| Formula | System | Method | Remark | Energy relative to the bulk monoclinic (P21/c) phase and free H2O at 0 K [meV per cation] |
|---|---|---|---|---|
| a free-standing (101) film of 6 cation layers cut from tetragonal (P42/nmc) HfO2 | indexed on a 3.6 × 3.6 × 5.2 Å cell, with 2 H2O taken up on each face per 45 Å² cell | PBEsol on r²SCAN+rVV10 geometries | not checked against measurements; it may have no barrier to the lower form; only metastable | 178.5 |